r²SCAN+U gives trigonal Fr1 O8 S2 V1 in P-3, No. 147 an average on-site plus induced spin moment μ_s per V of 2 μB.
r2SCAN predicts that tetragonal Ga1 Pt2 V1 in P4/mmm, No. 123 has an average on-site plus induced spin moment μ_s per V of 2.01 μB.
r²SCAN+U predicts that CuZnPdO4 in Imma has an average on-site plus induced spin moment μ_s per Cu of 1 μB.
r²SCAN+U gives trigonal Ba3 Mn1 O9 Sb2 in P-3m1, No. 164 an average on-site plus induced spin moment μ_s per Mn of 5 μB.